First-principles data

Crystal  Symmetry  Method  Remark  Formation energy from the elements [eV atom⁻¹]
InAlPBi  R3m  GGA-PBEsol  -  0.00
cadmium hafnate (CdHfO3)  R3c  GGA-PBEsol  -  -2.61
ordered Sn0.5Ge0.5S  Cmc21  rev-vdW-DF2  -  -0.46
GdO5PbV2  P4/mmm  GGA-PBEsol  doubtful  -2.29